At the an estimate of Ce³⁺'s light (r2SCAN+U ΔSCF and a learned potential's force constants) level, monoclinic Ba(N3)Cl (P21/m, monoclinic) shows an estimated ΔE_Stokes(Ce³⁺) of 0.37 eV and a predicted full width at half maximum of each of the two Ce³⁺ emission sub-bands at 300 K of 239 meV. At the r2SCAN+rVV10, against HSE06's band edges level, the point defect Na_Cd in tetragonal MgCdTe2 (magnesium cadmium telluride) (P-4m2, tetragonal) shows an acceptor CTL w.r.t. VBM of 0.48 eV and a min(E_T − E_V, E_C − E_T) for the deepest defect level of 0.48 eV. According to DFT (r2SCAN), a (001)-oriented surface of tetragonal CaBe2N2 (calcium beryllium nitride) (I4/mcm, tetragonal) has a surface energy of 1.09 J m-2. According to DFT (r2SCAN), orthorhombic Ca3Pd2Zn9 intermetallic (Immm, orthorhombic) has a compression modulus of 71 GPa. At the r2SCAN+U level, triclinic Sc7Cr8RhTe8O48 (P-1, triclinic) shows an atomic volume of 11.1 Å³/atom. According to DFT (r2SCAN), the (011) monoclinic Hf7SiO16 surface (Pc, monoclinic) has a surface energy of 1.25 J m-2. According to the study of doping limits (r2SCAN, against HSE06's band edges), rhombohedral Mg3(PO4)2 (magnesium phosphate) (R-3m, rhombohedral) has a CBM energy minus n-type Fermi-level pinning energy of 2.04 eV and a VBM-referenced Fermi energy at the hole-doping limit of 1.84 eV. According to DFT (r2SCAN), a (001)-oriented surface of triclinic Cu21Ag19 intermetallic (P1, triclinic) (remark: on the CuAg side of (001), next to Ag and Cu) has a dissociative chemisorption energy of H2O with fragments on neighbouring sites at the r²SCAN level of 0.01 eV. At the DFT (r2SCAN) level, Er3Rh3Ga8 (Immm) shows a formation energy of -0.78 eV/atom. According to DFT (r2SCAN), the (111) surface of PmCd2Sn (P4/mmm) has a surface energy of 0.90 J m-2. At the DFT (r2SCAN) level, the (001) surface of Ba8Sr7CdTi16O48 (I4mm) (another cut) (remark: may be polar) shows a surface energy of 1.05 J m-2. At the r2SCAN+rVV10 level, tetragonal Mn3Co4Al intermetallic (I4/mmm, tetragonal) (remark: 29% if the elements aren't told apart) shows a fractional area of the dominant set of symmetry-equivalent faces on the Wulff polyhedron of 20 %. According to the study of a defect (r2SCAN, against HSE06's band edges, with one trapped carrier's self-interaction removed), the point defect Li_Mg in MgO (magnesium oxide) has a defect formation enthalpy at mid-gap E_F under the growth conditions most favourable to the defect of -0.76 eV. According to HSEsol, triclinic K7Ca8Bi8CrCl48 (P1, triclinic) has a formation energy of -1.78 eV/atom. According to r2SCAN+rVV10, Ra3Sn2S7 (P21/c) has a compression modulus of 33 GPa. At the DFT (r2SCAN) level, orthorhombic perovskite strontium stannate (Pnma, orthorhombic) shows a minimum directional electron effective mass of 0.33 m0, an electron effective mass in the heaviest direction of 0.40 m0, a splitting between the lowest and next conduction bands at the conduction band minimum of 3.16 eV, a smallest vertical gap to the next band up among states near the conduction band edge of 2.88 eV, a splitting between the spin-up and spin-down conduction band minima of 0.00 eV and an effective hole mass m_h* along the direction of smallest mass of 1.92 m0.